According to r2SCAN, HfWC2(11-28) [P63/mmc] has a work function Φ of 3.75 eV.
At the r2SCAN level, the (010) surface of K7Cu5Au24 [Immm] shows a work function Φ of 1.43 eV.
At the r2SCAN+rVV10 level, BaCuSi(10-12) [P63/mmc] shows a work function Φ of 3.00 eV.
At the r2SCAN level, ThCoAlH2(10-12) [P63/mmc] shows a work function Φ of 3.49 eV.